Computed values

We ran HSE06 ΔSCF on r2SCAN+rVV10 geometries on a C atom (in C6H17HfN2O; bonded to 3 H and N; one of 2 alike) of the adsorbed product of the step O-Hf(NEtMe)3* + H2O → O-Hf(NEtMe)2(OH)* + HNEtMe (earlier: Hf(NEtMe)4 binds at O-H and loses NEtMe as HNEtMe) on hydroxylated monoclinic HfO2(-111), with 2.3 terminal OH and 2.3 bridging OH per nm² (coverage 0.76 per nm²) (remark: not checked against measurements; the product may have lower forms) and found that its C 1s core-level shift (CLS) vs. C bonded to 3 H and N in gas-phase TEMAH, averaged over 4 such atoms is -0.02 eV.
When the gas-phase abstraction Cu(P(CH3)3)Cp + CH3 → Cu(P(CH2)(CH3)2)Cp + CH4 is calculated with ωB97X-D3(BJ), the C–H bond distance (reacting bond, first reactant) is 1.10 Å, the Mayer bond order in reactant 1 of the C–H bond involved in the reaction is 0.94, the net charge on the Cu atom in reactant 1 by Hirshfeld partitioning is 0.28 e and the C Hirshfeld charge (reaction site, first reactant) is -0.17 e.